Calculated properties

We ran DFT (r2SCAN) on Si: silicon with 3 Si added, in charge state +2, structure eb6031 and found that its E − E_start is -0.37 eV.

We ran PBEsol on HfO2: polar orthorhombic HfO2 with 1 C and 1 La added, and 1 Hf and 2 O removed, in charge state +1, structure d11b7b and found that its E − E_start is -0.07 eV.

When SiC: 4H-SiC with 1 O added, and 2 C and 1 Si removed, in charge state +2, structure 9eb06c is calculated with PBEsol, the E − E_start is -3.05 eV.

We ran DFT (r2SCAN) on SiO2: α-quartz with 2 B and 3 O added, in charge state −2, structure 8ac648 and found that its E − E_start is -1.36 eV.